[ωB97M-V//ωB97X-D3(BJ)] gaseous Bi(OtBu)⁺, cation of: (tert-butoxo)bismuth: ground state multiplicity M = 2
[scalar-relativistic Hartree-Fock] an isolated pair of neutral He and Mn atoms, lowest electronic state found, head-on collision, by centre-of-mass energy (remark: not checked against measurements): internuclear separation at closest approach for E = 1 eV = 1.952 Å, internuclear separation at closest approach for E = 3 eV = 1.464 Å, internuclear separation at closest approach for E = 10 eV = 1.107 Å, internuclear separation at closest approach for E = 30 eV = 0.824 Å, internuclear separation at closest approach for E = 100 eV = 0.547 Å, internuclear separation at closest approach for E = 300 eV = 0.367 Å
[r2SCAN+rVV10//rev-vdW-DF2] CH2* → CH* + H* on Ru(0001) (remark: not checked against measurements): surface reaction energy ΔE, each adsorbate in its own cell = -0.65 eV
[r2SCAN+rVV10] bare AlN(10-10), etch step HCl(g) → Cl (on 1 Al) + H (on 1 N) (HCl splitting its H-Cl bond, starting over Al and N), 0.93 nm² cell: highest occupied orbital energy of the initial slab on the absolute vacuum scale = -5.85 eV, slab LUMO energy vs. vacuum before the reaction step = -2.73 eV, outward dipole moment of the cell with the products adsorbed, relative to the unreacted surface = -0.26 e Å
[PBEsol on HSE06 geometries] ordered Hf0.5Zr0.5O2 (Pc), fluorine–hydrogen defect pair (F(O)–H(i)), polar orthorhombic phase, Hf and Zr in alternate (001) planes, charge -1, spin 1/2, on the O site with 1 Hf and 2 Zr at a mean 2.11 Å, about C1 symmetry, nucleus: Zr with 1 H at 2.04 Å, 6 O at 2.06 to 2.55 Å and 1 F at 2.50 Å, 3.51 Å from the atom with the most spin (remark: this charge is never the stable one): Voronoi atomic spin population ρ = 0.245 electrons
[HSE06 on r2SCAN geometries] amorphous In-Zn oxide (In:Zn = 2:1), In atom (bonded to 6 O; 3.94 Å from the defect) at an O vacancy (charge +2; the missing O was bonded to 4 In; nearest metals In at 2.0 Å, In at 2.1 Å, In at 2.3 Å, In at 2.6 Å and In at 3.4 Å) (remark: such values missed their lab check, which had only other elements; a learned potential made the glass): ¹¹⁵In quadrupolar coupling constant C_Q = 84 MHz
[PBEsol + defect scattering theory] platinum silicide (Pnma) (remark: not checked against measurements; the crystal distorts easily, so it may depend on the cell): off-stoichiometry residual resistivity coefficient per at.% Pt excess, for Pt-rich material with V_Si vacancies at low defect concentration = 33.0 micro-ohm cm, off-stoichiometry residual resistivity coefficient per at.% Si excess, for Si-rich material with V_Pt vacancies at low defect concentration = 73.4 micro-ohm cm
[harmonic transition-state theory on optB88-vdW//rev-vdW-DF2] bond cleavage in C2H5* yielding CH3CH* + H* on ε-TaN(10-11) terminated by N atoms (remark: the same calculation in rev-vdW-DF2 missed its lab check on barriers): log₁₀ of the forward rate constant kf (s⁻¹) at 200 °C = 6.3, log₁₀ of the forward rate constant kf (s⁻¹) at 300 °C = 7.5, log₁₀ of the forward rate constant kf (s⁻¹) at 400 °C = 8.4, log10 of the backward rate constant in site⁻¹ s⁻¹ at 300 °C and unit coverages = 1.9
[ωB97M-V] the gas-phase reaction AlH2(vinyl) → AlH + C2H4 (remark: not checked against measurements): ΔH‡ (298 K), one step = 278.8 kJ/mol, Gibbs free energy of activation at 298 K and 1 bar (one step) = 280 kJ/mol, Gibbs free energy of activation at 500 K and 1 bar (one step) = 280 kJ/mol, Gibbs free energy of activation at 700 K and 1 bar (one step) = 281 kJ/mol, ΔS^‡ for one step at 298 K, 1 bar = -2 J/(mol K)
[r2SCAN+rVV10] InMe3 adsorbed on aminated monoclinic HfO2(001), with 3.8 bridging NH2 and 3.8 bridging OH per nm², coverage 0.95 per nm², intact (remark: the surface is metastable, as it has a lower form): shortest bond from adsorbate In to surface O = 2.32 Å, largest Δd(In-C) on adsorption = 0.032 Å
[r2SCAN+rVV10] MoF6 on the bare copper (111) surface, coverage 1.14 per nm², intact: net charge of the adsorbed species by Bader partitioning = -0.95 e, work function change upon adsorption = 0.99 eV, magnitude of the net Hirshfeld spin moment on the adsorbate = 1.07 μB
[r2SCAN+rVV10] one He atom on free-standing monolayer 1H-WSe2 with two Se vacancies, one in each face and as close as they can be (remark: r2SCAN+rVV10 missed its lab check on the few such cases measured; bonds of the sheet break open): potential energy at the permeation saddle point relative to infinite gas–sheet separation = 4.14 eV, energy barrier Eb for crossing the membrane from the physisorption well = 4.16 eV
[PBEsol + harmonic transition-state theory on rescaled r2SCAN geometries and vibrations] titanium trialuminide (I4/mmm), N(i) diffusion, in the fastest direction, within the (001) plane (remark: not checked against measurements): log₁₀[D(100 °C)/(m² s⁻¹)] = -26.7, log₁₀[D(400 °C)/(m² s⁻¹)] = -17.5, log₁₀[D(800 °C)/(m² s⁻¹)] = -13.2, diffusion activation energy Q (from the slope of the Arrhenius plot at 400 °C) = 1.53 eV, log10 D0 (D0 in m²/s, T = 400 °C) = -6.0
[transition-state theory on ωB97M(2)//PBE0-D3(BJ) with Lindemann falloff] gas-phase reaction CF2CCHC(CF2)OH → CF2CCCCF2 + H2O (remark: the same calculation in ωB97M-V missed its lab check on main-group rates): log10 of the pressure-dependent rate constant in s⁻¹ at 300 °C and 100 Pa of N2 = -17.6
[optB88-vdW//rev-vdW-DF2] reaction C2H2* + O* → CHC* + OH* on the Rh(111) surface (remark: the same calculation in rev-vdW-DF2 missed its lab check): reaction barrier referenced to the separately adsorbed reactants = 1.84 eV
[r2SCAN with semicore states] amorphous InGaZnO4 of low density (4.75 g/cm³), In atom (bonded to 5 O at 2.05 to 2.22 Å), defect-free, quenched sample 4 (remark: such values missed their lab check, which had only other elements; a learned potential made the glass; the sign means little, as η is near 1): ¹¹⁵In quadrupolar coupling constant C_Q = 113 MHz
[DFT-HSE06] O vacancy close to the SiO2/GaN interface for the two polar orientations of GaN, 4.8 Å into the amorphous SiO2 from interface 2, the N face, (000-1), of GaN against SiO2, at a site bonded to 2 Si (remark: one site in one model; a nearby site is lower; a lower state of another sort isn't counted; this method missed its lab check): Hubbard U of the defect level, U_eff, with q = +1 as the middle charge state = -0.51 eV
[scalar-relativistic PBE0] pair of neutral Zn and Sn atoms in vacuum, lowest electronic state found, relative to the separate atoms (remark: not checked against measurements): pair potential V(r) at r = 2.2 Å = -0.027 eV, pair potential V(r) at r = 2.4 Å = -0.568 eV
[r2SCAN with HSE06 band edges] rutile GeO2 (P42/mnm), P on O's site (remark: an unsure finite-size correction; the host's gap may be too narrow; this method missed its lab check): (5+/3+) transition level above the valence band = 1.89 eV, (5+/3+) transition level below the conduction band = 1.87 eV, (3+/0) transition level above the valence band = 2.54 eV, (3+/0) transition level below the conduction band = 1.22 eV
[transition-state theory on RPBE//r2SCAN+rVV10] otherwise H-saturated 4H-SiC(0001), reaction C2H5* → H* + C2H4(g) (β-hydride elimination; the group's β H atom goes to the Si atom that bore the alkyl) at two neighbouring top atoms (Si-C2H5 and Si-H), 0.98 nm² cell (remark: not checked against measurements): common logarithm of the reaction rate constant over the barrier (s⁻¹) at T = 1100 °C = 0.2, common logarithm of the reaction rate constant over the barrier (s⁻¹) at T = 1350 °C = 2.2, common logarithm of the reaction rate constant over the barrier (s⁻¹) at T = 1600 °C = 3.7
[DFT-r2SCAN] Au (Fm-3m), free-standing 1.47 nm diameter [111] nanowire, 69 atoms per repeat: Fermi-level DOS per atom = 0.348 states/(eV atom)
[ωB97M-V//ωB97X-D3(BJ)] gaseous SiHFI2, name: fluorodiiodosilane: energy of the relaxed cation relative to the cation at the neutral geometry = -0.44 eV
[r2SCAN-D4//ωB97X-D3(BJ)] formation of [IrH(SiH3)(acac)(CO)] by gas-phase oxidative addition of SiH4 to [Ir(acac)(CO)], acac: acetylacetonate (remark: the same calculation in ωB97M-V missed its lab check on transition metals' reaction enthalpies): ΔH_rxn at 298 K = -255.3 kJ/mol
[RPBE//r2SCAN+rVV10] F-adsorbed diamond(100) (θ = 4.0 F/nm², clean starting surface: 2×1, symmetric dimers), removal of one surface atom as CF2(g), 1.01 nm² cell (remark: not checked against measurements; an upper bound; its electronic state is in doubt; r2SCAN+rVV10's magnetism here may be an artefact): removal energy at the easiest site found, with any ligands taken from the surface = 7.35 eV
[DFT-r2SCAN] Rh3Nb (P63/mmc), r2SCAN structure: ρ₀λ product along a (constant mean free path approximation) = 9.89 ×10⁻¹⁶ Ω m², (ρ₀λ)_c, constant mean free path = 8.11 ×10⁻¹⁶ Ω m², resistivity-mean free path product ρλ in the constant-λ approximation (from the orientationally averaged conductivity) = 9.22 ×10⁻¹⁶ Ω m²
[DD-r2SCAN] beta-silicon nitride (P63/m), palladium dopant on a silicon site (Pd(Si)), in its lowest form at each charge (remark: the supercell may bias an open shell's anisotropy; not checked against measurements): sensitivity of the defect formation energy to biaxial tensile strain in the (001) plane, charge state -2, electron chemical potential at the VBM = -255 meV/%, dE_f/dε for uniaxial stress ∥ [100] (ε > 0 in tension, q = -2, EF = E_VBM, min. over orientations) = -117 meV/%, formation energy change per unit tensile strain under [100] uniaxial stress, highest value over orientations, q = -2, EF at the valence band maximum = -10 meV/%
[transition-state theory with Eckart tunneling on PBE0-D3(BJ)//ωB97X-D3(BJ)] gas-phase reaction HCl + Si(NH2)4 → NH3 + SiCl(NH2)3, second reactant: a molecular model of an amino group; surface modeled: silicon nitride (remark: not checked against measurements; overstated, as the saddle lies below the reactants): log10 of the bimolecular rate constant in cm³/(molecule·s) at 100 °C (high-pressure limit) = -10.4, log10 of the bimolecular rate constant in cm³/(molecule·s) at 200 °C (high-pressure limit) = -10.9, log10 of the bimolecular rate constant in cm³/(molecule·s) at 300 °C (high-pressure limit) = -11.3, log10 of the bimolecular rate constant in cm³/(molecule·s) at 400 °C (high-pressure limit) = -11.5
[rev-vdW-DF2] C at a subsurface interstitial site of the Co/Si-terminated CoSi2(110) surface, 1.2 C atoms/nm², most stable site up to 2.15 Å deep (remark: this method missed its lab check on pure metals): C incorporation energy referenced to gaseous CH4 minus 2 H2 (negative means exothermic) = 2.81 eV, energy with respect to surface-adsorbed C = 0.44 eV
[DFT-r2SCAN] wz-AlN:Ca,Zr with 16.7% Ca and 16.7% Zr as percentages of all cation sites, (0001) film at 0% biaxial strain, one quasi-random Al32Ca8Zr8N48 cell (remark: the same calculation in r2SCAN+rVV10 missed its lab check): electromechanical coupling coefficient k_t² = 9.4 %
[ωB97M-V/SMD//B3LYP-D4] aqueous SiH(SiH3)(OH)-SiH3 + H3O⁺ reaction (acid hydrolysis of the Si–Si bond in a cluster model of silicon), 3 further explicit waters, etchant at 1 mol/L, associative path (remark: this method missed its lab check; a structure keeps a stray imaginary mode; probably too high, as the hydronium must stay beside the bond): ΔG(separated reactants → intermediate adduct) at 25 °C = 43.9 kJ/mol
[LAK + Landauer transport] Al at the Σ9 (221)[1-10] symmetric tilt grain boundary in bcc Mo, substituting for Mo, 1.12 solute atoms per nm² (remark: the same calculation in r2SCAN missed its lab check on pure metals' clean boundaries; may not be converged): RA_doped − RA_clean = -0.031 fΩ m², resistance–area product (RA) = 0.913 fΩ m², mean electron reflectance = 51.2 %, conductance per area from the Landauer formula = 0.5612 ×10¹⁵ S/m²
[scalar-relativistic LDA] pair of neutral He and La atoms in vacuum, lowest electronic state found, head-on collision, by centre-of-mass energy (remark: not checked against measurements): internuclear separation at closest approach for E = 1 eV = 1.808 Å, internuclear separation at closest approach for E = 3 eV = 1.567 Å, internuclear separation at closest approach for E = 10 eV = 1.269 Å, internuclear separation at closest approach for E = 30 eV = 0.980 Å, internuclear separation at closest approach for E = 100 eV = 0.702 Å, internuclear separation at closest approach for E = 300 eV = 0.4839 Å